Computed values

- orthorhombic Pb1 Se3 Sr2 (Immm): r²SCAN shifted to the HSE06 gap + spin-orbit coupling refractive index at 589 nm (along a) 2.96, refractive index at 589 nm (along b) 4.70, refractive index at 589 nm (along c) 2.90
- rhombohedral Cu2 H8 Ra3 (R-3m): r²SCAN shifted to the HSE06 gap refractive index at 589 nm (across c) 2.39, refractive index at 589 nm (along c) 2.41
- rhombohedral F6 In1 Nb1 (R-3): r²SCAN shifted to the HSE06 gap refractive index at 589 nm (across c) 1.70, refractive index at 589 nm (along c) 1.73
- chalcopyrite lithium indium selenide: r²SCAN+rVV10 shifted to the HSE06 gap refractive index at 589 nm (across c) 2.50, refractive index at 589 nm (along c) 2.51 [measured: LiInSe2 (Pna21): refractive index 2.3486 (single crystal, at 1000 nm, greatest principal value, as-grown crystal, n_Z), refractive index 2.2566 (single crystal, at 10000 nm, greatest principal value, as-grown crystal, n_Z)]
- monoclinic C9H3Cl3N4O5 (P2_1): r²SCAN+rVV10 shifted to the HSE06 gap refractive index at 589 nm (along b) 1.76, refractive index at 589 nm (at 17° from a) 1.82, refractive index at 589 nm (at 28° from c) 2.04
- trigonal O6 Ra1 Ru1 Te1 (P312): r²SCAN shifted to the HSE06 gap refractive index at 589 nm (across c) 2.51, refractive index at 589 nm (along c) 1.97
- rhombohedral Np1 Pr3 Rb4 S8 (R-3m): r²SCAN+rVV10 shifted to the HSE06 gap refractive index at 589 nm (across c) 2.51, refractive index at 589 nm (along c) 2.15
- Cs3Na(CO3)2 (P-3m1): r²SCAN shifted to the HSE06 gap refractive index at 589 nm (across c) 1.66, refractive index at 589 nm (along c) 1.55